Calculated properties

With DFT (PBEsol), we obtain for Hf2Mo2CN2 (Imm2) (on the lattice of Hf2Nb2CN2) (remark: without LO-TO splitting) a highest-frequency Γ mode without LO–TO splitting of 598 cm^-1.